Computed values

Ta2MoVC4 (space group Pmm2) | LDA | formation energy per atom: -0.2 eV/atom
monoclinic SrPb2Br5Cl (space group Cm) | r2SCAN | formation energy per atom: -1.7 eV/atom
tetragonal RuPd2NiGe2 (space group P-4m2), +1.5% uniaxial strain along [001] | LDA | electronic density of states near the Fermi level (within about 0.2 eV): 0.783 states/eV per atom
rhombohedral ordered GeS0.6Se0.4 (space group R-3m) | PET-MAD-S 1.6 (machine-learned potential) (remark: without LO-TO splitting) | highest optical phonon frequency at Γ: 254 cm⁻¹